{"compound": "aminated monoclinic HfO2(001) surface with 3.8 NH2 and 3.8 OH groups per nm² (all in bridging sites)", "system": "reaction MoF6 → MoF5* + F*, A = 1.06 nm² per cell", "method": "optB88-vdW//r²SCAN+rVV10", "remark": "r2SCAN+rVV10 missed its lab check on barriers; other bonds change too; the slab has a lower form", "apparent barrier (transition state vs. separated reactants) [eV]": -0.89}